Th3SeS2 in P-3m1 was studied in r2SCAN, where its theoretical density equals 9.54 g/cm3, its ΔE vs. competing phases equals -1 meV/atom, its E_coh equals 6.31 eV per atom and its D(EF) equals 0.70 per eV per atom.
Cu3VS3 in C2/m was studied in r2SCAN+rVV10, where its magnetic moment per atom equals 0.29 Bohr magnetons per atom.
CoBe4Al in F-43m was studied in r2SCAN, where its magnetic moment per atom equals 0.00 Bohr magnetons per atom.
Within r2SCAN, Ba4CoS5 in P21/m is found to have a mean atomic volume of 29.2 Å^3/atom.